Simulation summary

| Crystal | System | Theory | Remark | Energy of the transition state less that on the clean surface, both relative to the gas [eV] |
|---|---|---|---|---|
| HCHO* dissociation to CH$_{2}$* + O* on (CH$_{3}$)$_{3}$CN/Mo(110) with 2.9 (CH$_{3}$)$_{3}$CN species/nm² | in-plane cell area 1.75 nm² | optB88-vdW//rev-vdW-DF2 | the same calculation in rev-vdW-DF2 missed its lab check on clean surfaces' barriers; the clean surface's cell may differ in width | 0.26 |
| surface step Al(C$_{2}$H$_{5}$)$_{3}$(ads) → Al(C$_{2}$H$_{5}$)$_{2}$(ads) + C$_{2}$H$_{5}$(ads) on Al/Rh-terminated RhAl(110) with a preadsorbed Cl coverage of 5.9 nm⁻² | in-plane cell area 1.01 nm² | RPBE//rev-vdW-DF2 | the saddle has no imaginary mode on a rigid slab; the layer rearranges into a higher form than its reference, and a lower one may exist; it binds differently on the clean surface | 0.78 |